According to an optimally tuned hybrid (PBE-based, with a spin-orbit correction), As<sub>2</sub>Ba<sub>6</sub>Cd<sub>2</sub>S<sub>5</sub> (R-3m, no. 166) has a calculated difference between the minimum direct gap and the fundamental gap with the optimally tuned hybrid functional of 0.00 eV.
According to an optimally tuned hybrid (PBE-based, with a spin-orbit correction), TlSe-type thallium indium diselenide has a calculated difference between the minimum direct gap and the fundamental gap with the optimally tuned hybrid functional of 0.00 eV.
According to an optimally tuned hybrid (PBE-based, with a spin-orbit correction), Br<sub>2</sub>HSc (P6<sub>3</sub>/mmc, no. 194) has a calculated difference between the minimum direct gap and the fundamental gap with the optimally tuned hybrid functional of 0.13 eV.
According to an optimally tuned hybrid (PBE-based, with a spin-orbit correction), Al<sub>8</sub>Cd<sub>8</sub>MgNa<sub>6</sub>P<sub>16</sub> (P1, no. 1) has a calculated difference between the minimum direct gap and the fundamental gap with the optimally tuned hybrid functional of 0.00 eV.
At the an optimally tuned hybrid (PBE-based) level, ReO3-type aluminum fluoride shows a calculated difference between the minimum direct gap and the fundamental gap with the optimally tuned hybrid functional of 0.80 eV, a tuned fraction of short-range exact exchange of 49.1 % and a Wannier function spread (tuning orbital) of 0.53 Å².
At the an optimally tuned hybrid (PBE-based, with a spin-orbit correction) level, B1 strontium oxide shows a calculated difference between the minimum direct gap and the fundamental gap with the optimally tuned hybrid functional of 0.08 eV.
At the an optimally tuned hybrid (PBE-based, with a spin-orbit correction) level, magnetoplumbite-type strontium hexaaluminate shows a calculated difference between the minimum direct gap and the fundamental gap with the optimally tuned hybrid functional of 0.00 eV.
At the an optimally tuned hybrid (PBE-based, with a spin-orbit correction) level, WBSe3 (P-3m1) shows a calculated difference between the minimum direct gap and the fundamental gap with the optimally tuned hybrid functional of 0.26 eV.
According to an optimally tuned hybrid (PBE-based, with a spin-orbit correction), AlGeMgO<sub>6</sub>Y (C2/c, no. 15) has a calculated difference between the minimum direct gap and the fundamental gap with the optimally tuned hybrid functional of 0.00 eV.
At the an optimally tuned hybrid (PBE-based, with a spin-orbit correction) level, MoO<sub>5</sub>Po (P2<sub>1</sub>/c, no. 14) shows a calculated difference between the minimum direct gap and the fundamental gap with the optimally tuned hybrid functional of 0.24 eV.
At the an optimally tuned hybrid (PBE-based, with a spin-orbit correction) level, AgAsO<sub>4</sub>Sr (Cmcm, no. 63) shows a calculated difference between the minimum direct gap and the fundamental gap with the optimally tuned hybrid functional of 0.97 eV.
At the an optimally tuned hybrid (PBE-based, with a spin-orbit correction) level, Mg<sub>10</sub>N<sub>24</sub>OTeW<sub>6</sub>Zn<sub>10</sub> (P3, no. 143) shows a calculated difference between the minimum direct gap and the fundamental gap with the optimally tuned hybrid functional of 0.14 eV.
According to an optimally tuned hybrid (PBE-based, with a spin-orbit correction), O<sub>13</sub>P<sub>4</sub>Pb<sub>3</sub> (P1, no. 1) has a calculated difference between the minimum direct gap and the fundamental gap with the optimally tuned hybrid functional of 0.09 eV.
According to an optimally tuned hybrid (PBE-based, with a spin-orbit correction), BaCa<sub>4</sub>O<sub>14</sub>Rb<sub>6</sub>Zr<sub>3</sub> (C2/m, no. 12) has a calculated difference between the minimum direct gap and the fundamental gap with the optimally tuned hybrid functional of 0.02 eV.
According to an optimally tuned hybrid (PBE-based, with a spin-orbit correction), CaHgMo2O8 (I-4) has a calculated difference between the minimum direct gap and the fundamental gap with the optimally tuned hybrid functional of 0.05 eV.
At the an optimally tuned hybrid (PBE-based, with a spin-orbit correction) level, Al<sub>7</sub>Sb<sub>2</sub>Te<sub>8</sub> (C2, no. 5) shows a calculated difference between the minimum direct gap and the fundamental gap with the optimally tuned hybrid functional of 0.00 eV.